DFT results

Li₃ScI₆ in C2 | r2SCAN+rVV10 | ρ 4.38 g/cm^3 | E_compound − E_competing phases 6 meV per atom | cohesive energy per atom 3.17 eV atom⁻¹
Hg₁₅Cd₁₆NiO₁₆Se₁₆ in P1 | HSE06 | calculated band-gap energy 0.3 eV
Ni₁₆InTi₇O₃₂ in P-43m | HSE06 | ρ 5.40 g/cm^3 | E_compound − E_competing phases 24 meV per atom
dihafnium sulfide in P6₃/mmc | r²SCAN | elongation of the Wulff shape 1 | particle flatness (Wulff model) 1.17 | largest {hkl} Wulff area fraction 35 % | weighted surface energy of the Wulff shape 1.772 J/m² | formation energy of a 5 nm nanoparticle -0.895 eV atom⁻¹ | sphericity Ψ of the equilibrium particle shape 0.93
Ti₃VC₂Sb₂ in P3m1 | r²SCAN | magnetic moment 0.0 Bohr magnetons per atom
CdZnTe2 in I-42d | HSE06 | calculated smallest direct gap 1.88 eV
Ru₃Pd in Fm-3m | r²SCAN | average volume per atom 14 A^3/atom
Bi₄MnFe₃O₁₂ in P1 | r2SCAN+rVV10 | ρ 8.48 g/cm^3 | E_compound − E_competing phases 15 meV per atom | cohesive energy per atom 4.72 eV atom⁻¹
1T-titanium(IV) selenide | r2SCAN+rVV10 | E_exf 21.2 meV/Å^2 | exfoliation energy per unit area without the van der Waals term 5.17 meV/Å^2
SnGeTe₂ in Pm | r2SCAN+rVV10 | bulk modulus B 35 GPa
CaZn₂As₂ in P-3m1 | HSE06 | calculated smallest direct gap 1.23 eV | ρ 5.04 g/cm^3 | E_compound − E_competing phases -99 meV per atom; vs measured: density = 5.06 g/cm³ (CaAl2Si2 type, X-ray density, X-ray diffraction)
Cu2AgSn in P63/mmc | r²SCAN | ρ 9.07 g/cm^3 | E_compound − E_competing phases 74 meV per atom | cohesive energy per atom 3.39 eV atom⁻¹ | density of states at the Fermi level 0.22 per eV per atom
TaBe in Cmcm, (100) slab | r²SCAN | WF 4.1 eV
Ca₁₁Sn(O₂)₆F₁₂ in P1 | r²SCAN | ρ 3.39 g/cm^3 | E_compound − E_competing phases 156 meV per atom | cohesive energy per atom 5.01 eV atom⁻¹
Sb₂S in P2₁/m | r2SCAN+rVV10 | ρ 4.80 g/cm^3 | E_compound − E_competing phases 129 meV per atom | cohesive energy per atom 2.94 eV atom⁻¹ | density of states at the Fermi level 0.03 per eV per atom
MgAs₄ in P4₁2₁2 | derived from HSE06, and from the study of doping limits (r2SCAN+rVV10, against HSE06's band edges) | width of the Fermi-level window between the doping limits 2.21 eV